Task: estimate the PBEsol result for Co substituting for Fe in MnFe3Si4 (R3) (1 in 12).
Answer: density of states within about 0.4 eV of the Fermi level 0.869 states/eV per atom, spin polarisation near the Fermi level -5.28 %, net spin moment of the cell 2.542 μB and largest spin moment on one atom 0.491 μB

Q: What does r²SCAN give for Cu3AsS4 (P-43m)?
A: The density of states within about 0.4 eV of the Fermi level is 0.354 states/eV per atom.

Q: What does r²SCAN+rVV10 give for the point defect Bi_Se (site 1 of 6) in TaMo3Se6Te2 (P3m1) (1 in 18)?
A: The density of states within about 0.4 eV of the Fermi level is 0.339 states/eV per atom, the spin polarisation near the Fermi level is -2.27 %, the net spin moment of the cell is 2.188 μB and the largest spin moment on one atom is 0.369 μB.

Q: What does HSE06 give for WMoRu5Co (Amm2)?
A: The density of states within about 0.4 eV of the Fermi level is 0.585 states/eV per atom.